At the DFT-HSE06 level, B2BaO7Sb2 [R32, rhombohedral] shows a volume per atom of 14 Å3/atom.
According to HISS+SOC, a film, in (010) orientation, of Al2Pt3ZnZr3 (thickness ≈ 12 Å, indexed as {10-10} in the underlying hexagonal cell, Ni substituted for the outermost Pt) has a theoretical bandgap energy of 0.0 eV.
At the r²SCAN+rVV10 level, an Al-for-Ga substitution (Al_Ga) (site 4 of 4) in AsGa6Sb5 [R3, rhombohedral] (1 in every 12 substituted) shows a theoretical maximum gap around the Fermi energy of 0.219 eV and a theoretical energy of the lowest unoccupied state relative to the highest occupied state of 0.219 eV.
At the DFT-HSE06 level, a Zr-for-Nb substitution (Zr_Nb) in Nb3Rh [Pm-3n, cubic] (1 in every 24 substituted) shows a density of states N(E) averaged over approximately EF ± 0.4 eV of 0.524 states/eV per atom.
According to DFT-r2SCAN, MoNi2Ru2Si6Ta [Cm, monoclinic] has a mass per unit volume of 7.124 g cm⁻³, a mean nearest-neighbor separation of 2.410 angstrom, an a-axis length of 13.59 angstrom, a unit-cell edge length b of 3.917 angstrom, a unit-cell parameter c of 6.790 angstrom and a β (conventional cell) of 99.50 degrees.
According to vdW-DF-cx, a Se-for-Te substitution (Se_Te) (site 3 of 3) in 1T'-tantalum(IV) telluride [C2/m, monoclinic] (1 in every 18 substituted) has a density of states N(E) averaged over approximately EF ± 0.4 eV of 0.400 states/eV per atom.
At the DFT-HSE06 level, the Au2Ni4Si7 (0 0 1) surface [C2/m, monoclinic] (7.5 Å thick layer) shows a density of states N(E) averaged over approximately EF ± 0.2 eV of 0.362 states/eV per atom.
According to r²SCAN-L, Nb4Pt3Rh [P4/mmm, tetragonal] (remark: doubtful: it includes the strain energy of another functional's geometry) has an E_form of -0.6 eV/atom.
According to DFT-HSE06, Rb2AgNbS4 [Fddd] has a theoretical minimum direct band gap of 3.167 eV.
According to DFT-PBEsol, Sr3AgIn [Cmcm] has a volume per atom of 35 Å3/atom.
At the DFT-PBEsol level, Cd substituting for In (site 1 of 5) in Au4In5Sn3 [R3m] (6.67% Cd) shows a density of states N(E) averaged over approximately EF ± 0.4 eV of 0.366 states/eV per atom.
At the optB88-vdW level, TiV2NiSi2 [R-3m] shows a density of states N(E) averaged over approximately EF ± 0.4 eV of 1.108 states/eV per atom.
According to PET-OMAD-S (machine-learned potential), the As2BaMgSr (1 0 0) surface [Cmc21, orthorhombic] (4.5 Å thick layer) has a surface formation energy of 0.6 J m-2.
According to DFT-PBEsol, Au3NiPd2Sn6 [C2/m, monoclinic] has a density of states N(E) averaged over approximately EF ± 0.4 eV of 0.400 states/eV per atom.
At the DFT-HSE06 level, a film, in (101) orientation, of O2Sb3Sr6 (about 15 Å thick, orientation given in the ordered crystal's axes, with sulfur in place of the outermost oxygen) shows a density of states N(E) averaged over approximately EF ± 0.2 eV of 0.456 states/eV per atom.
At the BEEF-vdW level, the BiPd4Pt4 (1 0 0) surface [I4/mmm, tetragonal] (16.9 Å thick layer) (remark: doubtful: it includes the strain energy of another functional's geometry) shows a surface formation energy of 1.6 J m-2.
At the MS1 level, a Cd-for-Mg substitution (Cd_Mg) in BaMgPdZn [R3m, rhombohedral] (1 in every 8 substituted) (remark: doubtful: it includes the strain energy of another functional's geometry) shows a substitution energy E_sub of 0.1 eV.
According to r²SCAN+SOC, a Ba-for-Sr substitution (Ba_Sr) in CoGa5Sr [P4/mmm, tetragonal] (1 in every 4 substituted) has a substitution energy E_sub of 0.9 eV.
At the rVV10 level, a two-dimensional (2D) nanosheet of SeTa2 [P4/nmm, tetragonal] (1-layer) shows an E_form of -0.3 eV/atom.
According to PET-OMat-S (machine-learned potential), the Fe6Ge6Zr (10-11) surface [P6/mmm, hexagonal] (7.6 Å thick layer) (remark: not the ground state) has a surface formation energy of 1.3 J m-2.
At the r²SCAN+rVV10 level, the Co3Mn4Ni (1 0 0) surface [I4/mmm, tetragonal] (4.0 Å thick layer) shows a density of states N(E) averaged over approximately EF ± 0.2 eV of 0.580 states/eV per atom and a maximum site-projected spin moment of 3.719 Bohr magnetons.
According to SOGGA, a two-dimensional (2D) nanosheet of Hf2Se10VZr2 [C2/m, monoclinic] (2-layer stack) has a net magnetization of 0.1 μB/atom.
At the DFT-r2SCAN level, a Ge-for-P substitution (Ge_P) (site 2 of 2) in ordered Ga0.6Al0.4P0.6Sb0.4 [Cm, monoclinic] (1 in every 9 substituted) (remark: doubtful) shows a substitution energy E_sub of 1.5 eV.
At the DFT-r2SCAN level, an Au-for-Ag substitution (Au_Ag) (site 1 of 2) in Ag3Pt [I4/mmm, tetragonal] (1 in every 24 substituted) shows a substitution energy E_sub of -0.1 eV.
According to DFT-HSE06, the In2IrO6 (0 0 1) surface [P42/mnm, tetragonal] (4.9 Å thick layer) has a net magnetization of 0.3 μB/atom.
At the B3LYP level, Ba3O2P2Se6 [P-3m1, trigonal] shows a theoretical bandgap energy of 2.5 eV.
According to DFT-PBEsol, the AsAuTe (1 0 0) surface [C2/m, monoclinic] (5.9 Å thick layer) has a workfunction of 4.3 eV.
At the DFT-r2SCAN level, Sb substituting for Ge (9-fold site) in Zr5Ge3 [Fmmm] (1 in 12) shows a density of states N(E) averaged over approximately EF ± 0.4 eV of 0.842 states/eV per atom.
At the DFT-r2SCAN level, CoFe2O9Sr3 [P-3m1, trigonal] (remark: doubtful) shows a density of states N(E) averaged over approximately EF ± 0.4 eV of 0.248 states/eV per atom and a spin polarization near the Fermi level of -33.27 %.
According to DFT-r2SCAN, As substituting for Ge (site 4 of 8) in Sn3Ge8Si [P3m1] (1 in 24) (remark: doubtful) has a substitution energy E_sub of 0.1 eV.
According to r²SCAN+rVV10, the neutral Pt vacancy (V_Pt) (site 4 of 4) in AgPt9Y2 [P4/mmm, tetragonal] (supercell size: 24 atoms, reference: pure elements) (remark: doubtful: it includes the strain energy of another functional's geometry) has a defect formation enthalpy ΔHf of 1.3 eV.
According to MS2, AgBiBr2Cs2I4 [I4/mmm, tetragonal] (remark: doubtful: it includes the strain energy of another functional's geometry) has a ΔH_mix relative to Cs2AgBiBr6 (Fm-3m) and Cs2AgBiI6 (Fm-3m) of 5.478 meV per atom.